DFT results

| Formula | Space group | Functional | Elastic constant (C44) [GPa] | Elastic constant (C55) [GPa] | Elastic constant (C66) [GPa] | Elastic constant (C14) [GPa] | Elastic constant (C15) [GPa] | Elastic constant (C16) [GPa] |
|---|---|---|---|---|---|---|---|---|
| Cu2Mg7O9 | P-1 | r2SCAN | 103 | 118 | 104 | 21.5 | -19.5 | 27.8 |